First-principles data

According to RPBE, tetragonal potassium silver telluride (KAgTe) (P4/nmm) has a hole effective mass (harmonic mean over directions) of 0.368 m_0. At the Stillinger-Weber (force field) level, trigonal Cd₂HgS₂Te (P3m1) shows an elastic stiffness coefficient c44 of 24.93 GPa, a Poisson's ratio νH in the Hill approximation of 0.289, a polycrystalline longitudinal sound velocity of 3.759 km/s, a polycrystalline shear wave velocity of 2.048 km/s and a Debye temperature from elastic wave velocities of 225.4 K.